First-principles data

Formula; Symmetry; System; Method; Remark; Result
Ti2InN(11-20); No. 160; 4.6 Å film; GGA-PBEsol; -; mean density of states in a window of roughly ±0.2 eV centred on EF 0.582 states/eV per atom
Ti2ZnGe3; -; (110) film, about 8 Å thick (on the ordered crystal's own axes), with Zr for the outermost Ti; HISS; -; mean density of states in a window of roughly ±0.2 eV centred on EF 0.292 states/eV per atom
TiNiAl2; Cmcm; (001) surface, 6.2 Å film; HSE06; -; mean density of states in a window of roughly ±0.2 eV centred on EF 0.693 states/eV per atom
Ca3PdAl3Ge2; No. 189; -; GGA-PBEsol; doubtful; mean density of states in a window of roughly ±0.2 eV centred on EF 0.399 states/eV per atom
ordered Mg0.5Zn0.5Sc(110); No. 99; 11.1 Å film; r²SCAN; -; mean density of states in a window of roughly ±0.2 eV centred on EF 1.057 states/eV per atom
Y2PTe; P63/mmc; (11-20) surface, 10.1 Å film; LDA; -; mean density of states in a window of roughly ±0.2 eV centred on EF 0.333 states/eV per atom
Pt3Ni; No. 47; -; WC; -; "mean density of states in a window of roughly ±0.2 eV centred on EF 1.804 states/eV per atom; mean magnitude of the group velocity on the Fermi surface 2.699 10⁵ m/s; spin polarization P close to the Fermi level -24.42 %; maximum site-projected spin moment 0.644 Bohr magnetons"
RuNi4Al5; No. 123; -; r²SCAN; -; mean density of states in a window of roughly ±0.2 eV centred on EF 0.465 states/eV per atom
Sc2CoAl3; P63/mmc; (10-10) surface, 9.1 Å film; GGA-PBEsol; -; mean density of states in a window of roughly ±0.2 eV centred on EF 0.702 states/eV per atom
Ta5Mo2; I4/mmm; (101) surface, 9.6 Å film; r2SCAN+SOC; -; mean density of states in a window of roughly ±0.2 eV centred on EF 0.823 states/eV per atom
Ti2RhC(11-20); No. 166; 7.4 Å film; HSE12; -; mean density of states in a window of roughly ±0.2 eV centred on EF 0.351 states/eV per atom
PdAg8; No. 139; -; LDA; -; mean density of states in a window of roughly ±0.2 eV centred on EF 0.254 states/eV per atom
TiAg2; P6/mmm; (10-11) surface, 11.1 Å film; GGA-PBEsol; -; mean density of states in a window of roughly ±0.2 eV centred on EF 0.944 states/eV per atom
Mg2Au3Bi(110); No. 123; 7.1 Å film; HSE12s; doubtful; mean density of states in a window of roughly ±0.2 eV centred on EF 0.328 states/eV per atom
Sc3Zn4Si2(10-10); No. 189; 5.6 Å film; HSE06; -; mean density of states in a window of roughly ±0.2 eV centred on EF 0.337 states/eV per atom
lanthanum dibromide; No. 160; sheet, 1 layer; r2SCAN+D3(BJ); -; mean density of states in a window of roughly ±0.2 eV centred on EF 1.472 states/eV per atom